polar Pca21 HfO<sub>2</sub> containing 6.25 Y atoms per 100 cation sites and 1.56 compensating vacancies per 100 O sites (dopants successively filling adjacent cation sheets normal to [001]) (no applied stress, Hf<sub>30</sub>Y<sub>2</sub>O<sub>63</sub> supercell, polarization reversed uniformly by way of the tetragonal phase) was studied in r²SCAN, where its spontaneous polarization (half the charge switched along c) equals 48.0 μC/cm².
Within r2SCAN+rVV10, wurtzite ZnO with Al on 4.17% of the cation sites and compensating vacancies on 2.08% of the cation sites (stress-free, one quasi-random Zn45Al2O48 cell, uniform polarization reversal through the layered hexagonal structure) is found to have a spontaneous polarization (half the charge switched along c) of 85.5 μC/cm², a mean travel of the anions relative to the cations of 1.242 Å and an effective charge of an anion over its travel of -2.00 e.
Within PBEsol, wurtzite AlN with Mg on 6.25% of the cation sites and compensating vacancies on 2.08% of the N sites (stress-free, single Al<sub>45</sub>Mg<sub>3</sub>N<sub>47</sub> special quasirandom structure, collective polarization reversal through the hexagonal-BN-like intermediate) is found to have a spontaneous polarization (half the charge switched along c) of 126.3 μC/cm².